Calculated properties

We ran HSE06 on TaCr₂MnO₈ [Cm] (remark: doubtful: it includes the strain energy of another functional's geometry) and found that its formation energy from the elements is -2.15 eV/atom.
When Pb₂FeSbO₆ [Fm-3m] is calculated with r2SCAN (remark: not the ground state), the formation energy from the elements is -1.50 eV/atom.